Crystal	System	Functional	Remark	Shift of the top interface's electron barrier from the unmodified interface's [eV]
a shorted capacitor of polar (Pca21) Hf0.5Zr0.5O2 (001) between Ti-ended TiN(111) electrodes	8 cation planes thick, ordered alloy, rock-salt TiN strained to fit the film, abrupt single-domain model, polarization counted from cubic fluorite, with Al in place of the metal of the electrode's first plane at its top interface, polarized toward the top interface	PBEsol on r2SCAN+rVV10 geometries	not checked against measurements; electrons in the film probably pin an interface's barrier; the film became distorted at an interface; the reference film became distorted at an interface	-0.08